| Compound | Case | Method | Remark | Isotropic ⁷⁵As hyperfine coupling a [MHz] | Axial ⁷⁵As hyperfine coupling b (A∥ = a + 2b) [MHz] |
|---|---|---|---|---|---|
| zinc-blende gallium arsenide | gallium–arsenic divacancy (V$_{Ga}$–V$_{As}$), charge -1, spin 1/2, about Cs symmetry, nucleus: As with 4 Ga at 2.45 to 2.46 Å, 6.22 Å from the atom with the most spin | PBEsol on HSE06 geometries | this charge is never the stable one; the isotropic part lacks core polarization; in a test radical the isotropic part was over 25% off the all-electron value | 35.5 | 5.05 |